Relaxed structures from a DFT study of interstitial O in amorphous In-Zn oxide (In:Zn = 2:1)

They can include metastable forms and reference structures, such as a clean host or a free molecule. Learned potentials proposed many of the starting structures, and made any amorphous part.

A periodic cell (In48O97Zn24), relaxed in r2SCAN:
169
Lattice="13.0111 0 0 0 13.0111 0 0 0 13.0111" pbc="T T T"
O 4.943 6.215 0.107
In 12.139 8.099 0.141
O 8.242 6.47 0.236
Zn 1.683 6.389 0.288
In 1.977 9.613 0.283
O 7.898 2.8 0.408
O 5.607 8.962 0.357
O 4.154 3.517 0.455
In 11.914 4.162 0.768
In 2.045 12.793 0.775
O 11.082 2.06 0.917
In 2.072 3.145 0.938
O 12.792 6.094 0.97
O 6.774 11.334 1.039
Zn 5.976 2.978 1.126
O 2.731 7.896 1.167
In 6.448 7.175 1.341
O 10.707 11.177 1.264
Zn 6.647 0.177 1.377
O 3.176 11.133 1.376
O 0.087 12.637 1.352
Zn 5.072 10.454 1.456
O 0.351 9.43 1.578
In 9.298 9.576 1.564
O 10.788 8.094 1.724
O 6.395 4.865 1.817
O 2.261 5.095 1.782
O 10.121 4.534 1.921
O 2.432 1.42 2.015
In 9.244 2.473 1.982
In 9.506 6.511 1.97
In 4.275 5.322 2.085
O 8.321 0.616 2.473
In 12.348 1.337 2.543
O 0.243 3.405 2.451
O 5.872 1.554 2.622
O 8.006 7.981 2.558
Zn 9.642 12.285 2.559
In 12.411 10.991 2.692
Zn 0.585 5.419 2.77
Zn 1.565 8.289 2.763
O 5.023 7.106 2.93
In 3.953 1.784 3.38
O 5.126 10.318 3.39
O 9.036 10.591 3.377
Zn 3.039 11.17 3.358
O 11.294 12.63 3.501
O 10.619 2.233 3.651
O 8.136 3.386 3.729
Zn 6.533 4.562 3.69
O 4.58 3.868 3.773
O 0.669 6.988 3.866
In 7.11 10.459 3.899
O 1.074 11.689 3.931
O 2.576 9.357 4.013
O 9.821 6.367 4.082
O 3.751 12.836 4.198
In 7.31 1.439 4.311
In 10.096 4.189 4.264
O 12.124 9.487 4.319
In 4.572 8.523 4.412
Zn 8.161 7.43 4.606
In 11.645 7.38 4.605
O 12.928 1.428 4.66
O 12.027 4.843 4.77
O 2.524 2.219 4.899
In 0.646 3.405 4.908
O 6.839 12.265 5.004
O 6.927 5.858 5.103
In 1.662 0.32 5.229
In 10.866 0.739 5.229
O 6.878 8.781 5.185
O 2.155 4.8 5.369
In 1.051 10.18 5.403
Zn 10.76 10.054 5.662
O 8.831 1.195 5.8
O 6.274 2.602 5.811
In 3.916 3.713 5.835
In 1.744 6.704 5.837
In 4.732 11.945 5.813
O 3.879 7.219 5.88
O 9.899 8.3 5.981
O 10.225 11.799 6.203
O 4.668 9.938 6.274
O 2.566 11.668 6.29
O 9.657 4.006 6.4
In 7.492 4.351 6.419
O 12.605 6.904 6.464
O 1.603 8.63 6.645
Zn 5.641 6.591 6.658
In 8.223 12.326 6.685
O 12.48 10.306 6.928
O 0.095 3.606 6.998
In 11.639 5.021 6.978
Zn 6.412 9.378 7.02
O 0.677 0.287 7.182
O 5.074 4.81 7.245
O 11.112 1.082 7.388
O 3.868 2.26 7.38
O 5.686 12.819 7.448
Zn 12.862 8.466 7.606
In 3.45 8.652 7.639
O 7.62 6.152 7.739
In 5.851 1.884 7.834
In 9.335 2.214 7.789
In 9.292 7.39 7.751
O 7.508 10.692 7.886
In 11.771 12.014 7.913
In 12.873 1.971 8.146
O 5.439 8.06 8.083
O 7.472 3.266 8.295
In 2.126 12.08 8.266
O 10.767 6.157 8.426
O 8.28 0.466 8.473
O 2.586 6.737 8.477
Zn 3.862 5.278 8.727
O 2.581 10.127 9.001
Zn 3.051 2.077 9.069
O 10.554 3.462 9.146
Zn 8.778 10.286 9.349
O 10.427 11.394 9.339
In 6.412 12.141 9.288
O 3.279 0.191 9.526
In 7.094 5.016 9.477
O 9.518 8.547 9.479
O 12.979 8.507 9.496
O 0.374 12.037 9.486
O 1.176 2.097 9.742
O 11.57 2.598 9.782
O 5.882 1.15 9.96
O 3.39 3.763 10.028
O 5.277 5.857 10.039
Zn 5.403 7.809 10.032
O 0.066 5.445 10.113
Zn 9.395 12.796 10.088
In 1.541 7.061 10.269
In 10.98 5.436 10.382
Zn 11.219 8.82 10.382
In 0.646 10.236 10.468
O 8.734 5.699 10.599
Zn 3.659 10.261 10.626
O 7.886 11.53 10.639
In 1.32 3.949 10.772
O 6.933 8.639 10.755
Zn 0.919 0.479 10.892
O 3.646 8.334 10.883
O 5.166 11.385 10.962
O 9.16 1.297 11.185
In 4.333 0.351 11.346
O 6.67 3.872 11.291
In 8.685 7.701 11.438
In 7.204 1.822 11.484
O 10.856 7.266 11.611
O 12.147 0.256 11.652
In 4.506 4.71 11.693
O 2.43 5.592 11.691
In 11.029 1.971 11.794
O 12.004 10.005 11.821
O 2.091 11.004 11.793
O 2.459 0.9 12.129
O 10.561 4.119 12.061
O 0.981 8.085 12.064
In 6.879 10.311 12.114
In 8.423 4.572 12.431
O 0.497 3.275 12.585
O 8.732 9.414 12.646
Zn 4.133 7.863 12.664
Zn 11.701 11.765 12.724
O 5.782 0.992 12.781

A periodic cell (In48O97Zn24), relaxed in HSE06:
169
Lattice="13.0111 0 0 0 13.0111 0 0 0 13.0111" pbc="T T T"
O 4.946 6.222 0.119
In 12.137 8.077 0.123
O 8.252 6.446 0.233
Zn 1.688 6.402 0.308
In 1.943 9.631 0.279
O 7.902 2.825 0.414
O 5.636 8.955 0.37
O 4.139 3.559 0.457
In 11.925 4.144 0.753
In 2.064 12.845 0.838
O 11.075 2.068 0.916
O 6.705 11.394 0.922
In 2.083 3.199 0.997
O 12.784 6.076 0.969
Zn 5.959 2.989 1.12
O 2.714 7.938 1.163
In 6.456 7.164 1.336
O 10.721 11.17 1.258
Zn 6.645 0.215 1.353
Zn 5.075 10.467 1.436
O 3.153 11.148 1.371
O 0.123 12.691 1.421
In 9.308 9.563 1.542
O 0.327 9.458 1.569
O 10.778 8.086 1.676
O 6.368 4.866 1.845
O 2.269 5.135 1.831
O 10.148 4.537 1.924
O 2.504 1.473 2.021
In 9.244 2.488 1.98
In 9.528 6.498 1.958
In 4.282 5.339 2.1
O 8.322 0.634 2.458
O 0.247 3.403 2.452
O 8.025 7.93 2.539
Zn 9.634 12.286 2.535
In 12.332 1.356 2.551
O 5.877 1.568 2.646
In 12.42 11.026 2.694
Zn 0.548 5.422 2.775
Zn 1.527 8.318 2.756
O 5.027 7.122 2.926
O 8.96 10.601 3.292
In 3.973 1.785 3.429
O 5.142 10.311 3.37
Zn 3.043 11.18 3.357
O 11.275 12.638 3.495
O 10.62 2.239 3.647
O 8.154 3.388 3.719
Zn 6.518 4.516 3.709
O 4.561 3.865 3.809
O 0.637 7.003 3.861
O 2.565 9.369 4.004
In 7.093 10.461 3.954
O 1.074 11.698 3.958
O 9.848 6.377 4.079
O 3.763 12.834 4.218
In 7.335 1.445 4.305
In 10.104 4.191 4.26
O 12.135 9.506 4.322
In 4.545 8.537 4.386
Zn 8.109 7.38 4.543
In 11.63 7.418 4.639
O 12.929 1.424 4.659
O 12.035 4.804 4.78
O 2.524 2.205 4.934
In 0.646 3.384 4.942
O 6.846 12.26 5.039
O 6.921 5.837 5.108
In 10.876 0.74 5.219
O 6.906 8.773 5.19
In 1.652 0.321 5.252
O 2.129 4.795 5.397
In 1.064 10.194 5.41
Zn 10.811 10.055 5.716
O 8.852 1.18 5.775
O 6.325 2.594 5.82
In 1.735 6.716 5.776
O 3.859 7.231 5.847
In 4.723 11.947 5.834
In 3.891 3.731 5.857
O 9.99 8.293 6.041
O 4.663 9.935 6.239
O 10.245 11.803 6.198
O 2.56 11.686 6.307
O 9.652 4.008 6.389
In 7.492 4.36 6.437
O 12.623 6.89 6.456
Zn 5.62 6.598 6.63
O 1.61 8.621 6.615
In 8.258 12.326 6.681
O 12.515 10.322 6.946
O 0.079 3.586 7.019
In 11.658 5.019 6.953
Zn 6.401 9.385 7.011
O 0.676 0.301 7.205
O 5.06 4.836 7.228
O 11.116 1.091 7.365
O 3.903 2.31 7.41
O 5.627 12.82 7.472
Zn 12.896 8.46 7.598
In 3.441 8.641 7.626
O 7.649 6.145 7.748
In 5.871 1.873 7.828
In 9.337 2.223 7.751
In 9.325 7.355 7.761
O 7.508 10.708 7.859
In 11.784 12.033 7.91
O 5.425 8.063 8.063
In 12.856 1.969 8.176
O 7.47 3.273 8.294
In 2.126 12.086 8.28
O 8.261 0.496 8.433
O 10.784 6.104 8.424
O 2.602 6.76 8.517
Zn 3.871 5.285 8.739
O 2.593 10.128 8.964
Zn 3.044 2.096 9.076
O 10.527 3.398 9.178
Zn 8.799 10.283 9.311
O 10.41 11.44 9.295
In 6.399 12.131 9.272
O 3.256 0.212 9.53
In 7.112 5.014 9.481
O 9.527 8.536 9.464
O 13.002 8.492 9.49
O 0.372 12.03 9.486
O 1.159 2.115 9.76
O 11.494 2.51 9.785
O 5.893 1.134 9.956
O 5.3 5.842 10.043
Zn 5.402 7.799 10.019
O 3.383 3.779 10.052
Zn 9.339 12.808 10.057
O 0.071 5.426 10.153
In 1.548 7.047 10.291
In 10.988 5.403 10.381
Zn 11.236 8.755 10.364
In 0.635 10.228 10.442
O 8.748 5.693 10.596
Zn 3.645 10.246 10.611
O 7.871 11.501 10.596
In 1.339 3.951 10.806
O 6.939 8.611 10.762
Zn 0.919 0.477 10.909
O 3.667 8.33 10.897
O 5.157 11.385 10.923
O 9.12 1.254 11.234
In 4.34 0.334 11.334
O 6.69 3.878 11.288
In 8.688 7.69 11.439
In 7.183 1.838 11.481
O 10.852 7.235 11.603
O 12.146 0.25 11.688
In 4.501 4.735 11.702
O 2.436 5.604 11.709
In 10.984 1.93 11.808
O 11.998 9.975 11.786
O 2.079 10.943 11.753
O 2.474 0.821 12.134
O 10.571 4.093 12.054
O 0.967 8.064 12.075
In 6.878 10.298 12.087
In 8.439 4.566 12.415
O 0.548 3.29 12.62
O 8.723 9.404 12.641
Zn 4.143 7.881 12.689
Zn 11.657 11.718 12.675
O 5.753 1.051 12.77

A periodic cell (In48O96Zn24), relaxed in r2SCAN:
168
Lattice="13.0111 0 0 0 13.0111 0 0 0 13.0111" pbc="T T T"
O 4.988 6.219 0.133
In 12.152 8.14 0.156
Zn 1.68 6.373 0.327
O 8.255 6.458 0.25
In 1.958 9.639 0.261
O 7.922 2.814 0.414
O 5.612 8.957 0.386
O 4.21 3.531 0.475
In 11.954 4.105 0.717
O 11.113 2.025 0.805
In 2.077 12.796 0.828
In 2.128 3.078 0.913
O 12.792 6.082 0.968
Zn 6.023 3 1.158
O 2.736 7.918 1.154
O 6.735 11.326 1.17
O 10.715 11.185 1.263
O 0.092 12.635 1.335
Zn 6.637 0.187 1.428
In 6.47 7.16 1.391
O 3.152 11.112 1.415
Zn 5.019 10.413 1.505
O 0.364 9.423 1.594
In 9.333 9.554 1.606
O 10.138 4.495 1.844
O 2.278 5.053 1.794
O 10.809 8.07 1.753
In 9.309 2.424 1.926
O 6.423 4.879 1.872
In 9.53 6.473 1.978
O 2.437 1.402 2.105
In 4.289 5.312 2.111
O 0.248 3.351 2.385
O 8.335 0.61 2.497
In 12.374 1.343 2.535
Zn 9.646 12.267 2.549
O 8.045 7.94 2.598
O 5.899 1.581 2.669
In 12.426 10.979 2.692
Zn 0.575 5.332 2.779
Zn 1.599 8.277 2.754
O 5.007 7.121 2.943
In 3.985 1.811 3.42
O 5.072 10.343 3.436
O 9.034 10.576 3.411
Zn 3.01 11.166 3.418
O 11.299 12.596 3.507
O 10.64 2.177 3.623
O 8.192 3.381 3.744
Zn 6.577 4.566 3.744
O 4.618 3.906 3.828
O 0.722 6.947 3.85
In 7.078 10.508 3.869
O 1.062 11.689 3.949
O 9.887 6.293 4.068
O 2.552 9.333 4.058
In 10.165 4.133 4.243
In 7.366 1.459 4.348
O 12.078 9.439 4.268
O 3.729 12.856 4.269
In 4.577 8.525 4.442
In 11.692 7.335 4.522
O 12.948 1.392 4.678
O 12.116 4.805 4.701
Zn 8.196 7.445 4.656
O 2.572 2.281 4.9
In 0.688 3.355 5.037
O 6.799 12.283 5.026
In 10.859 0.665 5.218
O 7.002 5.843 5.162
O 6.83 8.81 5.152
In 1.713 0.372 5.286
In 1.004 10.172 5.418
Zn 10.631 9.956 5.532
O 2.138 4.799 5.561
In 1.765 6.744 5.814
O 8.864 1.157 5.876
O 6.349 2.632 5.855
In 3.946 3.752 5.884
O 3.897 7.222 5.913
O 9.761 8.208 5.946
In 4.707 11.968 5.872
O 10.047 11.631 6.211
O 4.627 9.97 6.322
O 2.458 11.634 6.319
O 9.781 3.898 6.419
In 7.648 4.302 6.444
O 12.549 6.925 6.45
Zn 5.681 6.559 6.692
O 1.577 8.629 6.688
In 8.129 12.305 6.734
O 12.349 10.22 6.84
In 11.673 5.024 6.923
O 13 3.526 7.042
Zn 6.387 9.365 6.991
O 11.234 0.765 7.31
O 1.309 0.895 7.336
O 5.099 4.812 7.327
O 3.926 2.298 7.421
O 5.679 12.877 7.495
Zn 12.836 8.462 7.644
In 3.442 8.688 7.674
O 7.648 6.091 7.759
In 9.333 7.307 7.765
In 5.878 1.963 7.887
In 9.477 2.073 7.942
O 7.376 10.687 7.96
In 11.444 11.727 7.953
O 5.446 8.057 8.092
In 12.716 1.912 8.26
O 7.607 3.212 8.345
In 2.062 12.166 8.278
O 10.689 5.925 8.455
O 8.389 0.333 8.576
O 2.63 6.812 8.555
Zn 3.882 5.321 8.783
Zn 2.775 2.116 8.886
O 2.564 10.215 9.034
O 0.169 12.006 9.195
In 6.38 12.169 9.345
O 10.968 2.557 9.395
In 7.128 4.994 9.494
O 9.481 8.434 9.483
O 12.9 8.622 9.529
Zn 8.405 10.02 9.491
O 10.312 11.043 9.536
O 2.912 0.31 9.801
O 0.996 2.304 9.827
O 5.875 1.179 9.986
O 3.395 3.777 10.026
Zn 5.42 7.854 10.042
O 5.338 5.895 10.091
O 0.102 5.593 10.159
Zn 9.376 12.573 10.24
In 1.558 7.208 10.297
Zn 11.078 9.178 10.403
In 0.586 10.396 10.44
In 11.055 5.642 10.472
O 8.764 5.715 10.634
O 6.979 8.756 10.698
Zn 3.614 10.357 10.666
O 7.788 11.498 10.73
In 1.391 4.111 10.792
O 3.686 8.432 10.921
Zn 1.098 0.699 10.982
O 5.096 11.497 11.013
O 9.179 1.09 11.349
O 6.724 3.844 11.284
In 4.318 0.492 11.383
In 7.259 1.79 11.516
In 11.047 2.005 11.531
In 8.672 7.704 11.483
O 12.286 0.34 11.576
O 10.846 7.431 11.631
In 4.54 4.722 11.707
O 2.511 5.715 11.704
O 2.026 11.118 11.826
O 12.047 10.136 11.89
O 10.631 4.124 11.955
O 0.976 8.132 12.088
In 6.831 10.338 12.221
O 2.534 1.111 12.342
In 8.477 4.565 12.435
O 0.579 3.357 12.561
Zn 4.131 7.84 12.682
O 8.676 9.404 12.713
O 5.819 1.007 12.819
Zn 11.798 11.912 12.784

A periodic cell (In48O97Zn24, charge -1, net moment 1 μB), relaxed in r2SCAN:
169
Lattice="13.0111 0 0 0 13.0111 0 0 0 13.0111" pbc="T T T"
O 4.886 6.228 0.133
In 1.74 9.603 0.123
O 8.221 6.472 0.217
In 12.033 7.886 0.201
Zn 1.666 6.364 0.332
O 7.953 2.661 0.37
O 5.64 8.926 0.39
O 4.175 3.55 0.507
In 11.949 3.959 0.627
In 1.998 12.785 0.839
O 11.043 1.894 0.926
In 2.103 3.048 0.924
O 12.744 5.933 0.961
Zn 6.017 2.942 1.09
O 2.688 7.991 1.082
O 6.718 11.325 1.1
In 6.434 7.095 1.331
O 3.065 11.062 1.306
Zn 6.694 0.19 1.388
O 9.953 4.436 1.445
Zn 4.959 10.452 1.382
O 10.55 10.969 1.42
O 0.059 12.655 1.391
O 0.246 9.354 1.547
O 6.428 4.828 1.83
O 2.221 5.054 1.809
O 10.727 7.879 1.798
In 9.239 9.346 1.819
O 2.47 1.373 2.112
In 9.261 2.45 2.052
In 4.258 5.253 2.094
In 9.438 6.295 2.061
O 0.249 3.202 2.218
O 8.327 0.575 2.524
In 12.364 1.276 2.59
O 7.995 7.789 2.641
In 12.385 10.974 2.607
Zn 9.576 12.18 2.643
O 5.89 1.569 2.656
Zn 1.575 8.306 2.693
Zn 0.463 5.307 2.752
O 4.983 7.065 2.897
O 5.024 10.337 3.31
Zn 2.983 11.167 3.339
In 3.983 1.809 3.426
O 11.25 12.568 3.543
O 8.954 10.495 3.559
O 10.661 2.247 3.7
Zn 6.588 4.568 3.722
O 8.205 3.393 3.753
O 4.604 3.911 3.851
O 0.828 6.964 3.85
In 6.973 10.536 3.9
O 1.029 11.681 3.905
O 2.544 9.339 4.006
O 9.873 6.153 4.13
O 12.037 9.331 4.206
In 7.313 1.453 4.342
O 12.224 4.864 4.313
In 4.578 8.519 4.339
O 3.666 12.857 4.253
In 10.217 4.076 4.624
In 11.75 7.183 4.564
O 12.932 1.407 4.714
Zn 8.208 7.372 4.715
O 2.537 2.322 4.893
In 0.68 3.428 4.99
O 6.694 12.283 5.028
O 6.829 8.75 5.076
O 6.961 5.821 5.18
In 1.679 0.38 5.291
In 10.815 0.676 5.254
In 0.976 10.166 5.343
Zn 10.582 9.913 5.435
In 1.888 6.817 5.749
O 8.807 1.047 5.752
O 6.273 2.543 5.883
In 3.943 3.711 5.923
O 2.09 4.792 5.897
O 3.959 7.241 5.86
O 9.758 8.142 5.941
In 4.617 11.96 5.867
O 4.71 9.94 6.134
O 10.012 11.584 6.209
O 2.42 11.64 6.323
O 9.482 3.787 6.542
In 7.441 4.269 6.529
O 12.754 6.952 6.474
Zn 5.696 6.593 6.679
O 1.704 8.745 6.686
O 12.299 10.192 6.717
In 8.079 12.297 6.721
O 12.679 3.537 6.804
Zn 6.464 9.343 6.893
O 5.114 4.83 7.3
O 11.164 0.814 7.38
O 1.262 0.866 7.35
O 3.983 2.215 7.416
O 5.642 12.746 7.501
Zn 12.969 8.612 7.63
In 3.578 8.799 7.604
In 12.52 5.312 7.722
O 7.628 6.096 7.829
In 9.333 7.27 7.775
In 11.429 11.732 7.845
In 5.924 1.784 7.943
O 7.409 10.631 7.927
In 9.461 2.266 8.124
O 5.519 8.092 8.075
In 12.69 1.996 8.179
In 2.114 12.164 8.324
O 8.361 0.454 8.446
O 7.442 3.215 8.46
O 10.777 6.048 8.484
O 2.705 6.897 8.525
Zn 3.907 5.377 8.759
O 3.641 10.651 8.807
Zn 2.843 2.152 8.869
O 0.209 11.68 8.985
O 11.087 3.117 9.16
In 5.889 11.736 9.304
Zn 8.663 10.17 9.398
O 0.105 8.545 9.475
O 9.572 8.484 9.498
O 10.302 11.388 9.544
O 1.06 2.474 9.639
In 7.066 5.001 9.572
O 0.099 5.469 9.772
O 2.868 0.378 9.867
O 5.823 0.97 9.988
O 3.454 3.814 10.014
Zn 5.399 7.906 10.036
O 5.296 5.962 10.104
Zn 9.052 12.798 10.165
In 10.915 5.055 10.307
In 1.654 7.345 10.287
Zn 11.426 8.456 10.302
O 7.601 11.432 10.543
O 9.07 1.718 10.598
In 1.437 4.191 10.732
O 8.774 5.54 10.667
Zn 3.304 10.446 10.717
O 6.989 8.619 10.821
O 3.554 8.509 10.925
In 12.685 11.37 10.92
Zn 1.226 1.085 11.022
O 12.458 0.427 11.218
O 4.944 11.402 11.263
In 7.159 1.855 11.42
O 6.6 3.891 11.391
In 4.321 0.449 11.452
In 8.758 7.633 11.454
O 10.866 7.04 11.6
In 4.533 4.731 11.714
O 2.473 5.77 11.65
O 11.649 9.835 11.82
O 1.689 11.141 11.75
In 10.802 1.516 11.88
O 10.648 3.769 11.935
O 9.69 12.676 12.019
O 0.823 7.937 12.146
In 6.837 10.289 12.193
O 2.581 1.148 12.42
O 0.648 3.318 12.449
Zn 10.177 10.925 12.504
In 8.562 4.489 12.555
Zn 4.106 7.901 12.684
O 8.797 9.456 12.747
O 5.819 1.059 12.83

A periodic cell (In48O97Zn24, charge -1, net moment 1 μB), relaxed in HSE06:
169
Lattice="13.0111 0 0 0 13.0111 0 0 0 13.0111" pbc="T T T"
O 4.901 6.23 0.137
In 1.732 9.627 0.14
O 8.218 6.462 0.236
Zn 1.685 6.366 0.315
In 12.066 7.862 0.287
O 7.938 2.714 0.412
O 5.69 8.931 0.423
O 4.196 3.58 0.48
In 11.99 3.959 0.546
O 11.062 1.931 0.925
In 2.151 3.047 0.877
O 12.779 5.911 0.942
In 2.049 12.805 0.852
O 6.64 11.401 0.999
Zn 6.01 2.976 1.118
O 2.679 8.004 1.062
O 3.067 11.07 1.326
Zn 6.686 0.241 1.379
O 9.991 4.454 1.386
In 6.448 7.088 1.354
Zn 4.974 10.469 1.396
O 0.115 12.676 1.4
O 10.602 10.889 1.455
O 0.25 9.358 1.561
O 2.259 5.042 1.78
O 6.4 4.861 1.877
O 10.771 7.841 1.909
In 9.269 9.301 1.874
In 9.288 2.465 2.036
O 2.544 1.403 2.094
O 0.28 3.187 2.112
In 4.268 5.275 2.101
In 9.449 6.271 2.075
O 8.33 0.604 2.529
In 12.388 1.306 2.543
In 12.413 10.999 2.603
Zn 9.572 12.181 2.562
O 5.895 1.597 2.698
Zn 0.5 5.217 2.716
O 8.021 7.743 2.674
Zn 1.608 8.314 2.685
O 4.962 7.104 2.883
O 5.027 10.36 3.326
Zn 2.989 11.181 3.354
In 3.993 1.826 3.464
O 8.849 10.55 3.471
O 11.251 12.596 3.464
O 10.695 2.274 3.675
O 8.234 3.418 3.705
Zn 6.593 4.574 3.753
O 0.864 6.918 3.782
O 4.592 3.929 3.887
O 1.02 11.669 3.908
O 2.554 9.346 3.999
In 6.934 10.564 3.983
O 9.948 6.147 4.129
O 12.07 9.299 4.233
In 7.366 1.504 4.337
O 12.281 4.803 4.287
In 4.574 8.538 4.347
O 3.666 12.875 4.293
In 11.814 7.153 4.442
In 10.238 4.085 4.601
O 12.961 1.4 4.673
Zn 8.196 7.405 4.748
O 2.532 2.342 4.913
In 0.668 3.401 5.073
O 6.783 8.784 5.117
O 6.675 12.287 5.143
In 10.883 0.664 5.172
O 6.974 5.85 5.188
In 1.685 0.388 5.289
In 0.98 10.158 5.338
Zn 10.65 9.802 5.528
O 8.896 1.039 5.703
In 1.887 6.797 5.661
O 3.942 7.231 5.827
O 6.35 2.528 5.893
In 3.914 3.761 5.935
In 4.561 11.959 5.924
O 2.04 4.795 5.975
O 9.641 8.162 6.003
O 4.649 9.948 6.162
O 10.051 11.524 6.164
O 2.35 11.654 6.308
O 12.726 6.939 6.392
O 9.41 3.802 6.454
In 7.382 4.328 6.57
O 1.684 8.673 6.597
Zn 5.692 6.649 6.68
In 8.179 12.258 6.651
O 12.599 3.52 6.833
O 12.335 10.171 6.752
Zn 6.405 9.416 6.943
O 11.181 0.754 7.279
O 5.122 4.881 7.254
O 1.294 0.922 7.35
O 4.035 2.338 7.448
Zn 0.001 8.567 7.612
In 3.511 8.746 7.597
In 12.562 5.353 7.666
O 5.3 12.749 7.657
In 9.382 2.188 7.818
In 9.346 7.234 7.811
In 11.431 11.704 7.826
In 5.953 1.762 7.921
O 7.612 6.123 7.872
O 7.412 10.7 7.95
O 5.48 8.13 8.083
In 12.639 1.956 8.181
O 8.087 0.536 8.287
In 2.056 12.149 8.321
O 10.701 5.853 8.357
O 7.446 3.246 8.453
O 2.72 6.882 8.569
Zn 2.768 2.082 8.769
Zn 3.942 5.361 8.771
O 3.117 10.417 8.809
O 0.139 11.804 9.007
O 10.891 2.83 9.121
In 6.125 11.929 9.346
O 0.108 8.365 9.441
Zn 8.679 10.118 9.415
O 9.623 8.447 9.503
O 10.234 11.422 9.452
O 1.023 2.492 9.601
In 7.11 4.997 9.601
O 12.94 5.266 9.72
O 2.824 0.378 9.855
Zn 9.024 12.806 9.941
O 5.85 1.036 10.013
O 3.45 3.839 10.035
Zn 5.451 7.909 10.037
In 10.833 4.749 10.098
O 5.341 5.962 10.109
In 1.779 7.464 10.335
Zn 11.491 8.435 10.381
O 7.714 11.44 10.628
In 1.444 4.236 10.663
O 8.843 5.518 10.674
Zn 3.338 10.463 10.689
O 9.016 1.461 10.834
O 7.054 8.632 10.823
O 3.627 8.532 10.982
In 12.784 11.458 10.961
Zn 1.206 1.205 11.061
O 4.979 11.443 11.107
O 12.454 0.467 11.291
In 4.305 0.468 11.395
O 6.64 3.919 11.408
In 7.135 1.881 11.487
In 8.796 7.631 11.491
O 2.446 5.817 11.61
In 4.544 4.754 11.705
O 11.7 9.945 11.745
O 10.838 7.19 11.752
O 1.733 11.169 11.797
In 10.789 1.5 11.912
O 10.665 3.718 11.888
O 0.811 7.999 12.147
In 6.864 10.283 12.209
O 2.598 1.143 12.418
O 0.714 3.326 12.387
Zn 10.197 10.823 12.529
In 8.604 4.5 12.559
O 9.728 12.686 12.564
Zn 4.146 7.922 12.74
O 5.763 1.09 12.83
O 8.79 9.439 12.821
